Computed values

Crystal	Space group	Case	Functional	Remark	Result
ordered Sn0.4Ge0.2Si0.4	R-3m	+1.6% biaxial strain in the (0001) plane, other dimensions held	r²SCAN	-	DOS near E_F (about ±0.2 eV) 0.073 states/eV per atom; strain energy per atom 5.794 meV atom⁻¹; mean in-plane stress (negative in compression) 2.200 GPa
Sn2Ge3C	P3m1	+2.4% biaxial strain in the (10-10) plane, other dimensions held	r²SCAN	-	average nearest-neighbour interatomic distance 2.325 angstrom; distance from germanium to the closest atom in its first coordination shell 2.017 angstrom; longest Ge bond length in the first coordination shell 2.585 angstrom
Sc2HfZn	P4/mmm	-	rev-vdW-DF2	-	cell volume per atom 20.7 Å³ per atom
V4ZnGeC2	P-6m2	-	r²SCAN	-	cell volume per atom 11.8 Å³ per atom
Sc3AuGa3Si2	P-62m	-	PET-OMat-S (machine-learned potential)	without LO-TO splitting	maximum zone-center phonon frequency (no LO-TO splitting) 297 cm^-1
Cs2TiIBr4Cl	I4mm	-	r2SCAN+D3(BJ)-ATM	-	average high-frequency dielectric constant 3.809; n_∞ (orientational average) 1.952
scheelite CaWO4	-	-2% uniaxial strain along [001]	HSE	-	theoretical lowest direct bandgap 5.821 eV; strain energy per atom 1.788 meV atom⁻¹; uniaxial stress (tension positive) -2.228 GPa
ZrPbTe	P4/nmm	-	GGA-PBEsol	-	DOS near E_F (about ±0.2 eV) 0.306 states/eV per atom; Hill-averaged shear modulus G_H 47.01 GPa; E_Hill 119.1 GPa; C11 130.9 GPa; C12 81.64 GPa; C13 41.66 GPa
Ti2Nb2Ru	R-3m	-	GGA-PBEsol	-	ΔH_f -0.21 eV per atom
C54 TiGe2	-	-0.5% biaxial strain in the (001) plane	HSE03	-	DOS near E_F (about ±0.2 eV) 0.301 states/eV per atom; strain energy per atom 0.500 meV atom⁻¹; mean in-plane stress (negative in compression) -1.035 GPa
Mo4Ir3Pt	Cmm2	-	r²SCAN	-	cell volume per atom 14.8 Å³ per atom
MgIn2Se4	I-42m	-	GAM	-	ΔH_f -0.55 eV per atom
B2Al2P3Sb	R3m	-	GGA-PBEsol	without LO-TO splitting	maximum zone-center phonon frequency (no LO-TO splitting) 762 cm^-1
Ta2MoVS8	Pmm2	-	HSE06+D3(BJ)	-	cell volume per atom 17.6 Å³ per atom
Zr2MoCN	C2	-	GGA-PBEsol	-	cell volume per atom 13.3 Å³ per atom
NaK2F3	I4/mmm	-	PET-MAD-S 1.6 (machine-learned potential)	without LO-TO splitting	maximum zone-center phonon frequency (no LO-TO splitting) 317 cm^-1